DFT results

## CuSO4 (copper(II) sulfate) [Pnma]
DFT (r2SCAN) results
electron effective mass along the c axis: 5.8 m₀
electron effective mass me* along the a direction: 6.4 m₀
electron effective mass along [010]: 7.2 m₀

## C10H14F3NO3S [P21]
r2SCAN+rVV10 results
electron effective mass along [010]: 21 m₀

## olivine Mn2GeS4
DFT (r2SCAN) results
electron effective mass along [010]: 0.90 m₀
electron effective mass along the c axis: 1.5 m₀
electron effective mass me* along the a direction: 4.6 m₀

## K2CuF5 [P4/mmm]
DFT (r2SCAN) results
electron effective mass along the c axis: 0.97 m₀

## Al7BN8 [Cm]
DFT (r2SCAN) results
electron effective mass along [010]: 0.37 m₀
electron effective mass me* at 10° from the (001) normal: 0.40 m₀
effective electron mass at 10° to the a direction: 0.81 m₀

## CaB5O8(OH)·H2O [P21/c]
r2SCAN+rVV10 results
electron effective mass at 2° from the c axis: 0.64 m₀
effective mass of electrons at an angle of 2° to the normal of the (100) plane: 0.72 m₀
electron effective mass along [010]: 0.90 m₀

## KNiPO4·H2O [Pmn21]
r2SCAN+U results
electron effective mass along the c axis: 23 m₀

## U3CrRb2O12 [R-3m]
r2SCAN+U results
effective mass of conduction electrons within the a–b plane: 5.2 m₀
electron effective mass along the c axis: 22 m₀

## Ge2Nb2O7 [P21]
DFT (r2SCAN) results
electron effective mass me* along the a direction: 0.90 m₀
electron effective mass along [010]: 5.2 m₀
effective mass of electrons along the ab-plane normal: 21 m₀

## PuIClF [R3m]
r2SCAN+rVV10 results
effective mass of conduction electrons within the a–b plane: 32 m₀

## Be2KRbCl6 [C2/c]
r2SCAN+rVV10 results
electron effective mass at 21° from the c axis: 0.43 m₀
electron mass transverse to that direction: 0.52 m₀

## SrCrP2O8 [C2/m]
r2SCAN+U results
electron effective mass me* along the a direction: 0.54 m₀
electron effective mass along [010]: 5.0 m₀
effective mass of electrons along the ab-plane normal: 21 m₀

## Cd2Li2O3 [C2/m]
DFT (r2SCAN) results
electron effective mass along [010]: 0.26 m₀
effective electron mass at 12° to the a direction: 0.29 m₀
electron effective mass me* at 12° from the (001) normal: 0.51 m₀

## K2ZrSi3O9 [P63/m]
DFT (r2SCAN) results
effective mass of conduction electrons within the a–b plane: 0.55 m₀
electron effective mass along the c axis: 0.58 m₀

## Pu3NpK3Se8 [R-3m]
r2SCAN+rVV10 results
effective mass of conduction electrons within the a–b plane: 2.6 m₀

## C16H12FNO2S [P-1]
r2SCAN+rVV10 results
effective mass of electrons at an angle of 3° to the crystallographic b axis: 2.7 m₀
electron effective mass at 32° from [101]: 29 m₀
electron effective mass at 17° from [10−1]: 34 m₀